DFT results

## Hf3P2S3 [P-62m]
PET-OMAD-S (machine-learned potential) results
E_f: -1.20 eV per atom

## MgCdSiGeO6 [R3], +0.75% biaxial strain in the (0001) plane
PBE results
computed E_g^dir: 2.776 eV